Calculations on the (001) surface of zirconium pyrophosphate in Pnnm (5.4 Å thick film) with r2SCAN+rVV10 yield an EA of 4.7 eV. Calculations on the (100) surface of CsRbPdS2 in Imm2 (11.0 Å film) with HSE03 yield an EA of 1.6 eV.